PBEsol on HSE06 geometries gives a complex of a tungsten-on-hafnium substitution and a strontium-on-hafnium substitution in hafnium zirconate (Pc) (polar orthorhombic phase, Hf and Zr in alternate (001) planes, charge -2, spin 1, about C1 symmetry, nucleus: Zr with 7 O at 2.04 to 2.25 Å, 3.43 Å from the atom with the most spin) (remark: not checked against measurements) a quadrupole coupling eQVzz/h of ⁹¹Zr of 18.9 MHz.

DD-PBE0 on HSE06 geometries gives Ta on Zr's site in monoclinic ZrO2 (P21/c) (charge 0, spin 1/2, about C1 symmetry, nucleus: Zr with 7 O at 2.05 to 2.28 Å, 3.44 Å from the atom with the most spin) (remark: not checked against measurements) a quadrupole coupling eQVzz/h of ⁹¹Zr of -23.1 MHz.